DFT results

[transition-state theory on r2SCAN+rVV10] amorphous SiO2, one H2O molecule, at one cell's bottleneck, in a ring of 8 Si and 8 O atoms, centred 2.16 Å from the nearest atom of the undisturbed glass, closest contact H to O 2.00 Å (remark: this method missed its lab check on average over such films; a learned potential made the glass; may hold only below about 10^5 Pa; uncertain by an order of magnitude or more; a real film may be far more permeable): base-10 logarithm of the gas permeability of that cell in mol/(m·s·Pa) at 25 °C in the dilute limit = -18.6
[transition-state theory on r2SCAN on r2SCAN+rVV10 geometries] amorphous SiO2 with one OH group per six Si atoms (Si36O75H6 model), one HCl molecule (remark: not checked against measurements; the glass is a bond-switching model; uncertain by an order of magnitude or more; a real film may be far more permeable; in some cells the top is approximate, as no saddle converged, or a lower path may be missing): lg P at 200 °C (permeability P in mol/(m·s·Pa), dilute permeant, median over 5 cells) = -26.4, lg P at 400 °C (permeability P in mol/(m·s·Pa), dilute permeant, median over 5 cells) = -23.0
[transition-state theory on r2SCAN+rVV10] a-C:H (36 at.% H, C96H54), one HF molecule, in one cell's bottleneck window, ringed by 24 C atoms, centered 1.69 Å from the nearest glass atom before guest insertion, minimum H–C separation 1.76 Å (remark: not checked against measurements; the glass is a bond-switching model; may hold only below about 10^2 Pa; uncertain by an order of magnitude or more; a real film may be far more permeable): base-10 logarithm of the gas permeability of that cell in mol/(m·s·Pa) at 25 °C in the dilute limit = -18.6
[transition-state theory on r2SCAN+rVV10] Si4O5N2 glass, one HCl molecule, one amorphous cell, at its Si7N3O4 ring bottleneck, nearest atom 2.23 Å from the center in the gas-free matrix, minimum penetrant–matrix distance H–O 1.62 Å (remark: not checked against measurements; a learned potential made the glass; for the intact gas, which may also react with the glass; the top is approximate, as no saddle converged; uncertain by an order of magnitude or more; a real film may be far more permeable): base-10 logarithm of the gas permeability of that cell in mol/(m·s·Pa) at 25 °C in the dilute limit = -39.1, base-10 logarithm of the gas permeability of that cell in mol/(m·s·Pa) at 200 °C in the dilute limit = -30.5, base-10 logarithm of the gas permeability of that cell in mol/(m·s·Pa) at 400 °C in the dilute limit = -26.1, base-10 logarithm of the gas permeability of that cell in mol/(m·s·Pa) at 900 °C in the dilute limit = -21.6
[transition-state theory on r2SCAN+rVV10] a-Si:H (10% H, H12Si108 cell), one NH3 molecule, at the limiting aperture of a single model cell, centered 1.72 Å from the closest atom of the undeformed glass, with a nearest contact of 1.70 Å from diffusant H to network H (remark: not checked against measurements; a learned potential made the glass; may hold only below about 10^-5 Pa; for the intact gas, which may also react with the glass; what the saddle joins is unconfirmed; a lower path may be missing; the top is approximate, as no saddle converged; uncertain by an order of magnitude or more; a real film may be far more permeable): base-10 logarithm of the gas permeability of that cell in mol/(m·s·Pa) at 25 °C in the dilute limit = -43.0
[transition-state theory on rev-vdW-DF2 on r2SCAN+rVV10 geometries] organosilica glass (SiCOH) with Si:CH3 = 3:2 (model composition Si27C18O45H54), one HCl molecule (remark: not checked against measurements; the glass is a bond-switching model; may hold only below about 10^5 Pa; uncertain by an order of magnitude or more; a real film may be far more permeable; in some cells one of the path's saddles is unconfirmed, so the barrier may be too low, or a lower path may be missing, or the top is approximate, as no saddle converged, or what the saddle joins is unconfirmed): lg P at 25 °C (permeability P in mol/(m·s·Pa), dilute permeant, median over 5 cells) = -17.8
[transition-state theory on r2SCAN+rVV10] hydrogenated amorphous silicon carbonitride (SiCN:H) with 39% H (modelled as Si36N22C28H54), one triplet O2 molecule (remark: not checked against measurements; the glass is a bond-switching model; the search can miss sites where the gas takes an electron or reacts; uncertain by an order of magnitude or more; a real film may be far more permeable): lg P at 25 °C (permeability P in mol/(m·s·Pa), dilute permeant, median over 5 cells) = -19.4, lg P at 200 °C (permeability P in mol/(m·s·Pa), dilute permeant, median over 5 cells) = -17.7, lg P at 400 °C (permeability P in mol/(m·s·Pa), dilute permeant, median over 5 cells) = -16.8
[transition-state theory on r2SCAN on r2SCAN+rVV10 geometries] phosphorus-doped oxide (PSG) with 1 P per 8 Si (Si32P4O74 cell), one H2O molecule (remark: not checked against measurements; the glass is a bond-switching model; uncertain by an order of magnitude or more; a real film may be far more permeable; in some cells a lower path may be missing, or one of the path's saddles is unconfirmed, so the barrier may be too low): lg P at 200 °C (permeability P in mol/(m·s·Pa), dilute permeant, median over 5 cells) = -20.1, lg P at 400 °C (permeability P in mol/(m·s·Pa), dilute permeant, median over 5 cells) = -18.7, lg P at 900 °C (permeability P in mol/(m·s·Pa), dilute permeant, median over 5 cells) = -17.1
[transition-state theory on r2SCAN+rVV10] H-containing amorphous SiOCN (11 at.% H, simulated as Si40O40N18C10H14), one H2O molecule, single-cell bottleneck, center-to-nearest-atom distance 3.09 Å in the pristine glass, closest approach 2.18 Å between H and O (remark: not checked against measurements; the glass is a bond-switching model; for the intact gas, which may also react with the glass; the top is approximate, as no saddle converged; uncertain by an order of magnitude or more; a real film may be far more permeable): base-10 logarithm of the gas permeability of that cell in mol/(m·s·Pa) at 200 °C in the dilute limit = -9.8, base-10 logarithm of the gas permeability of that cell in mol/(m·s·Pa) at 400 °C in the dilute limit = -11.0
[transition-state theory on r2SCAN+rVV10] H-containing amorphous SiBCN (8 at.% H, simulated as Si28B24N54C8H10), one N2 molecule, at the bottleneck of a single glass model, ring made of 5 Si, 2 B and 7 N, centered 1.59 Å from the nearest atom of the undeformed glass, closest gas–glass pair N–H at 1.93 Å (remark: not checked against measurements; the glass is a bond-switching model; for the intact gas, which may also react with the glass; uncertain by an order of magnitude or more; a real film may be far more permeable): base-10 logarithm of the gas permeability of that cell in mol/(m·s·Pa) at 25 °C in the dilute limit = -38.1, base-10 logarithm of the gas permeability of that cell in mol/(m·s·Pa) at 200 °C in the dilute limit = -29.7, base-10 logarithm of the gas permeability of that cell in mol/(m·s·Pa) at 400 °C in the dilute limit = -25.4
[transition-state theory on r2SCAN+rVV10] HfO2 glass, one H2 molecule, single-cell bottleneck, center-to-nearest-atom distance 1.46 Å in the pristine glass, closest approach 1.70 Å between H and O (remark: not checked against measurements; a learned potential made the glass; bonds of the glass change; for the intact gas, which may also react with the glass; the gas reacts beyond the saddle; a lower path may be missing; uncertain by an order of magnitude or more; a real film may be far more permeable): base-10 logarithm of the gas permeability of that cell in mol/(m·s·Pa) at 25 °C in the dilute limit = -58.8, base-10 logarithm of the gas permeability of that cell in mol/(m·s·Pa) at 200 °C in the dilute limit = -42.0, base-10 logarithm of the gas permeability of that cell in mol/(m·s·Pa) at 400 °C in the dilute limit = -33.5
[transition-state theory on rev-vdW-DF2 on r2SCAN+rVV10 geometries] amorphous Si36F8O68 representing fluorosilicate glass (SiOF) with 7 at.% F, one Kr atom (remark: not checked against measurements; the glass is a bond-switching model; may hold only below about 10^5 Pa; uncertain by an order of magnitude or more; a real film may be far more permeable): lg P at 25 °C (permeability P in mol/(m·s·Pa), dilute permeant, median over 5 cells) = -31.6